Within rev-vdW-DF2, the band of the antisymmetric deformation of CH3 bonded to N (mixed with the umbrella of CH3 bonded to N; 12 modes per cell) at the reacting site after the step C-H* + Hf(NMe2)4 → C-Hf(NMe2)3* + HNMe2 on (111)-oriented diamond with hydrogen termination (one H per topmost C) (0.9 nm² cell) (remark: the product may have lower forms) is found to have an intensity-weighted average harmonic wavenumber of 1430 cm⁻¹. The band of the symmetric C-H stretch of CH3 bonded to three Ru (one mode per cell) at the reacting site after the step InMe3 → InMe2* + Me* on bare Ru(0001) (1.0 nm² cell) was studied in rev-vdW-DF2 (remark: such values missed their lab check in r2SCAN+rVV10; the product may have lower forms), where its vibrational frequency in the harmonic approximation equals 2693 cm⁻¹. Within r2SCAN, a H–O defect pair (H_i–O_As) in AlAs (charge +2, Cs symmetry, local vibrational mode: the 5th highest of 7) is found to have a vibrational frequency in the harmonic approximation of 433 cm⁻¹, an ω_harm (defect H → D) of 423 cm⁻¹ and a harmonic vibrational frequency with ¹⁸O substituted for ¹⁶O at the defect O atom of 427 cm⁻¹. A F–Zn defect pair (F_i–Zn_Ga) in GaN (charge -1, Cs symmetry, local vibrational mode: the 4th highest of 6, mostly of atoms other than the defect's F, in a phonon gap) was studied in r2SCAN (remark: its lab check passed, but had no case like this), where its vibrational frequency in the harmonic approximation equals 521 cm⁻¹.